DFT results

Within harmonic transition-state theory on RPBE//rev-vdW-DF2, SiF(CH₃)₃* → SiF(CH₃)₂* + CH₃* on Ir(111) is found to have a lg(k_rev/s⁻¹) at 300 °C, site-normalised, unit coverages of -4.1 and a log10 of the fraction of gas-phase collisions with the surface that lead to reaction at 300 °C of -19.6. Within r2SCAN meta-GGA, a complex of aluminum incorporated on the yttrium sublattice and an interstitial hydrogen atom (Al_Y–Hᵢ) in cubic O₃Y₂ (charge +1, C1 symmetry, local vibrational mode: the 2nd highest of 6, a bend or wag of H across its bond to O) (remark: the structure may be metastable in r2SCAN) is found to have an ω_harm of 1014 cm^-1 and an ω_harm (defect H → D) of 741 cm^-1. An O atom (bonded to 2 In, 1 Ga and 1 Zn; 3.56 Å from the defect) at interstitial H (charge -1; as a hydroxyl; nearest metals Ga at 2.3 Å, In at 2.4 Å, Ga at 2.6 Å, Zn at 2.6 Å and In at 2.6 Å) in a-In–Ga–Zn–O with cation ratio In:Ga:Zn = 1:2:1 was studied in HSE06 on r²SCAN geometries (remark: such values missed their lab check; a learned potential made the glass; metals trap two of the electrons, and in HSE06 such forms are almost never as stable as charge +1; includes a lasting rearrangement of the glass), where its ¹⁷O quadrupolar coupling constant C_Q equals -1.55 MHz. Within HSE06 at r²SCAN's lattice, N on O's site next to interstitial H in HfSiO4 [I41/amd] (charge +2, C1 symmetry, local vibrational mode: the 2nd highest of 4, a bend or wag of H across its bond to N) is found to have an ω_harm of 1461 cm^-1. Within r²SCAN+rVV10, Y-doped wurtzite Al₀.₇₅Sc₀.₂₅N with Y on 2.08% of cation sites (relaxed lattice parameters and positions (zero stress), one Al₃₅Sc₁₂YN₄₈ SQS, no configurational averaging) is found to have a crystallographic density of 3.421 g/cm³, an effective polar phonon frequency normal to the c axis of 618 cm^-1 and an effective frequency of polar phonons polarised along c of 510 cm^-1. the gas-phase dissociative ionization e⁻ + Mo(EtCp) → Mo + EtCp⁺ + 2 e⁻ was studied in r²SCAN-D4//ωB97X-D3(BJ) (remark: not checked against measurements; a ground state's spin is unsure), where its thermodynamic threshold (T = 0 K) equals 9.75 eV. Within LAK on r²SCAN geometries, an In atom (bonded to 5 O; 3.79 Å from the defect) at interstitial H (charge -1; as a hydroxyl; nearest metals Ga at 2.4 Å, In at 2.7 Å, In at 2.7 Å, In at 2.8 Å and In at 2.8 Å) in a-In–Ga–Zn–O with cation ratio In:Ga:Zn = 2:1:1 (remark: such values missed their lab check, which had only other elements; a learned potential made the glass; metals trap two of the electrons, and in HSE06 such forms are almost never as stable as charge +1) is found to have a QCC C_Q for In-115 of 248 MHz. Within scalar-relativistic PBE0, a single gas-phase pair of neutral K and Cu atoms (lowest state found, referenced to the free atoms) (remark: not checked against measurements) is found to have a pair potential V(r) at r = 0.2 Å of 10313.4 eV, a pair potential V(r) at r = 0.25 Å of 6356.3 eV, a pair potential V(r) at r = 0.3 Å of 4081.9 eV, a pair potential V(r) at r = 0.35 Å of 2747.3 eV, a pair potential V(r) at r = 0.4 Å of 1936.5 eV and a pair potential V(r) at r = 0.45 Å of 1416.1 eV. Within CCSD(T)//PBE0-D3(BJ), the gas-phase reaction TaF2Cl3 → TaF2Cl2 + Cl is found to have a reaction enthalpy for bond cleavage at 298 K of 387.0 kJ mol⁻¹. Within transition-state theory on ωB97M-V//r²SCAN+rVV10, the reaction O-H* + MoCp2H2 → O-MoH2(C5H5)* + CpH (MoCp2H2 = bis(cyclopentadienyl)dihydridomolybdenum) at a full inhibitor layer of bis(dimethylamino)dimethylsilane (bound by SiMe2(NMe2)2 + H* → SiC4H12N* + C2H7N; 1.8 per nm²) on amorphous Al₂O₃ with 7.2 OH/nm² (surface cell area 1.11 nm², p = 10 Pa) (remark: not checked against measurements; one patch of a glass that a learned potential made; the slab has a lower form; with estimated vibrations) is found to have an Arrhenius activation energy at 250 °C, relative to the adsorbed state of 2.67 eV, a log10(k/s⁻¹) from the adsorbed state at 250 °C of -13.5, a decadic logarithm of the reverse reaction rate constant, k in s⁻¹, at 250 °C of 5.7 and a log10 of the fraction of impinging molecules that react at 250 °C of -25.0. gaseous AlHEt2 (name: diethylhydridoaluminium) was studied in binary-encounter-Bethe (BEB) theory on Hartree-Fock orbitals with an ωB97M-V threshold (remark: not checked against measurements), where its rate coefficient for ionization by electron impact (Maxwell–Boltzmann distribution, k_BT_e = 2 eV) equals 3.7e-16 m³/s, its rate coefficient for ionization by electron impact (Maxwell–Boltzmann distribution, k_BT_e = 3 eV) equals 3e-15 m³/s, its rate coefficient for ionization by electron impact (Maxwell–Boltzmann distribution, k_BT_e = 5 eV) equals 2e-14 m³/s and its rate coefficient for ionization by electron impact (Maxwell–Boltzmann distribution, k_BT_e = 10 eV) equals 1.1e-13 m³/s. Within RPBE, a complex of a substitutional platinum dopant and a lattice vacancy (Pt_Al–v_Al) in fcc Al (most stable configuration on the diffusion path) (remark: the same calculation in PBEsol missed its lab check) is found to have a trace of the relaxation volume tensor of -11.4 Å3. Within r²SCAN+rVV10, a free-standing (001) film of 6 cation layers cut from β (C2/m) Ga2O3 (indexed on a 12.2 × 3.0 × 5.8 Å cell, bare) (remark: this method missed its lab check) is found to have a surface relaxation of the metal-layer spacing d_1,2 compared with the bulk crystal (first layer outermost, mean of both surfaces) of 1.5 %, a surface relaxation of the metal-layer spacing d_2,3 compared with the bulk crystal (first layer outermost, mean of both surfaces) of 2.0 % and a surface relaxation of the metal-layer spacing d_3,4 compared with the bulk crystal (first layer outermost, mean of both surfaces) of -0.2 %. Within CCSD(T)//ωB97X-D3(BJ), the electron-induced cleavage of a free Se(NCO)₂ molecule into neutral Se(NCO), the NCO⁺ fragment ion and 2 outgoing electrons (remark: not checked against measurements) is found to have a thermodynamic threshold (T = 0 K) of 14.19 eV. Within transition-state theory on rev-vdW-DF2//r²SCAN+rVV10, the reaction HfI4 → HfI3* + I* at a full inhibitor layer of pyridine (bound by pyridine → C5H4N* + ½ H2; 4.7 per nm²) on clean copper (111) surface (surface cell area 1.48 nm², p = 10 Pa) (remark: not checked against measurements; the inhibitors move aside, over an unknown barrier; the product can fall back, so it assumes a further step that takes 1 s; with estimated vibrations) is found to have a log10 of the net turnover frequency in s⁻¹ at 150 °C, neglecting competing reactions of -19.7, a log10 of the net turnover frequency in s⁻¹ at 250 °C, neglecting competing reactions of -18.5 and a log10 of the net turnover frequency in s⁻¹ at 350 °C, neglecting competing reactions of -17.7. the gas-phase dissociative ionization e⁻ + MoCl(NMe2) → MoCl⁺ + NMe2 + 2 e⁻ was studied in CCSD(T)//ωB97X-D3(BJ) (remark: not checked against measurements), where its thermodynamic threshold (T = 0 K) equals 11.30 eV. a single gas-phase pair of neutral Rh and Ag atoms (lowest state found, referenced to the free atoms) was studied in scalar-relativistic MP2 (remark: not checked against measurements), where its pair potential V(r) at r = 1 Å equals 214.5 eV, its pair potential V(r) at r = 1.1 Å equals 137.6 eV, its pair potential V(r) at r = 1.2 Å equals 88.64 eV, its pair potential V(r) at r = 1.3 Å equals 57.23 eV, its pair potential V(r) at r = 1.4 Å equals 35.59 eV and its pair potential V(r) at r = 1.5 Å equals 22.16 eV. Within scalar-relativistic LDA, a single gas-phase pair of neutral Ga and Tc atoms (b = 0 trajectory on the lowest electronic state found, as a function of relative translational energy) (remark: not checked against measurements) is found to have a r_min(E = 1 eV) of 1.767 Å, a r_min(E = 3 eV) of 1.693 Å, a r_min(E = 10 eV) of 1.539 Å, a r_min(E = 30 eV) of 1.331 Å, a r_min(E = 100 eV) of 1.070 Å and a r_min(E = 300 eV) of 0.834 Å. Within LAK on r²SCAN geometries, an O atom (bonded to 2 In and 1 Ga at 1.88 to 2.21 Å) in a-In–Ga–Zn–O with cation ratio In:Ga:Zn = 1:3:6 (melt-quench model no. 2, without defects) (remark: such values missed their lab check; a learned potential made the glass; the sign means little, as η is near 1) is found to have a ¹⁷O quadrupolar coupling constant C_Q of -1.83 MHz. Within rev-vdW-DF2 with HSE06 band edges, an interstitial copper atom (Cuᵢ) in TeZn [F4̄3m] (chemical potentials referenced to the elemental phases) (remark: a lower state may be missing; not checked against measurements) is found to have a defect formation energy at mid-gap of 1.55 eV and an equilibrium charge state for a mid-gap Fermi level of 1 e. Within r2SCAN meta-GGA, antipolar orthorhombic Hf₀.₅Zr₀.₅O₂ (Pbca) with 6.25 cat.% La, 6.25 cat.% Y and charge-compensating oxygen vacancies (3.12% of O sites) (relaxed lattice parameters and positions (zero stress), one Hf₁₄Zr₁₄La₂Y₂O₆₂ SQS, no configurational averaging) (remark: not checked against measurements) is found to have a shortest pseudocubic lattice parameter of 5.082 Å, a second-longest pseudocubic lattice parameter of 5.161 Å and a long-axis lattice parameter of the pseudocubic cell of 5.283 Å. The etch step HF(g) → F (on 1 Hf) + H (on 1 O) (HF splitting its H-F bond, starting over Hf and O) on hydroxylated monoclinic HfO₂(1̄11) with 2.3×10¹⁴ terminal and 2.3×10¹⁴ bridging OH/cm² (cell area 1.31 nm²) was studied in HSE06-D3(BJ)//r²SCAN+rVV10 (remark: not checked against measurements), where its ΔE_rxn (separated reactants → product) equals -1.64 eV. Within r²SCAN ΔSCF, a missing oxygen atom (v_O) in zincite (OZn) (charge 0, atom: O with 4 Zn at 1.96 to 1.98 Å, 5.2 Å from the defect) (remark: such values missed their lab check) is found to have an O 1s BE shift vs. pristine crystal of 0.04 eV, an initial-state term of ΔE_B(O 1s) (defective minus perfect crystal) of 0.04 eV and a ΔE_B(O 1s) due to final-state effects (vs. the pristine host) of 0.00 eV. Interstitial N in ceria (CeO2) [Fm-3m] was studied in HSE06 hybrid DFT (remark: a lower state may be missing; a further charge may be stable; this method missed its lab check), where its most positive stable charge equals 3 e and its lowest thermodynamically stable charge state equals -1 e.